Formula  Space group  Case  Method  Remark  E_surf [J m⁻²]
Zr₄C₂O(101)  C2/m  -  r²SCAN  -  1.9
ZrTiW₂N₅(0001)  R3m  -  r²SCAN  -  1.0
ordered Hg₀.₅Cd₀.₅Te₀.₂₅Se₀.₇₅(100)  P-4m2  -  r2SCAN+rVV10  perhaps lowered by a distortion  0.4
Ba8ZnB6N12  Fd-3m  (110) surface  r²SCAN  may be polar  0.9
Hf₆Ag₂Hg₄N₃(001)  C2/m  -  r²SCAN  -  1.0
SrNi4O8  R-3m  (01-12) surface  r2SCAN+U+rVV10  -  1.0
B20 rhodium silicide(210)  -  -  r²SCAN  -  1.7
Ga₂₃Sn₂As₁₁P₁₂(11-22)  P3m1  -  r²SCAN  -  0.9
ScTa₂N(112)  I4/mmm  -  r²SCAN  -  2.2
InGa2AlO6  P21/m  (100) surface  r²SCAN  -  0.5
Zr₃O₃N₂(1-11)  P-1  -  GGA-PBEsol  -  1.0
GeNb₂Te₄(001)  C2/m  another cut  r2SCAN+rVV10  -  0.3
GaO(OH)  R3m  (11-20) surface  r2SCAN+rVV10  -  1.5
ε-titanium monoxide(10-11)  -  -  r²SCAN  -  1.7
NaPa₃P₄(0001)  R-3m  another cut  r²SCAN  -  0.7
ZrSF₂(011)  Pmma  -  r²SCAN  -  0.5
YbPtCu4  F-43m  (211) surface  r²SCAN  -  1.5
Li2CuGa4  P4/mmm  (102) surface  r²SCAN  -  0.8
MgSi₂O₅(110)  Ima2  -  r²SCAN  may be polar  1.5
MnGaO₃(012)  P-1  -  r²SCAN  -  0.9
Mg4Sn11Te16  P4/mmm  (001) surface  r2SCAN+rVV10  -  0.3
Mg₁₇Si₁₂(110)  I-43m  -  r²SCAN  -  0.4
MgTiN₂(010)  Fdd2  -  r²SCAN  -  1.3
CoZn₃(111)  Pm-3m  -  r2SCAN+rVV10  -  1.4